{"compound": "Ti2PtAl", "space_group": "F-43m", "method": "r2SCAN meta-GGA", "plasma frequency [eV]": 1.08, "rms Fermi velocity [×10⁵ m/s]": 2.27, "resistivity times mean free path [×10⁻¹⁶ Ω m²]": 98.2, "spin polarisation of current [%]": 100}